Simulation summary

r²SCAN+rVV10 gives PdTeSe (P3m1) an electronic DOS in a window of about ±0.4 eV centered on the Fermi energy of 0.406 states/eV per atom.
PBEsol predicts that Nb replacing Ta (Nb_Ta) in lacunar spinel Ta4GaSe8 (25% Nb-doped) (remark: doubtful) has an electronic DOS in a window of about ±0.4 eV centered on the Fermi energy of 0.402 states/eV per atom.
GFN1-xTB (tight binding) predicts that a nanosheet of MoNbS2Se2 has an electronic DOS in a window of about ±0.4 eV centered on the Fermi energy of 0.600 states/eV per atom.
PBE gives cubic Laves phase Al2Ca an electronic DOS in a window of about ±0.4 eV centered on the Fermi energy of 0.516 states/eV per atom.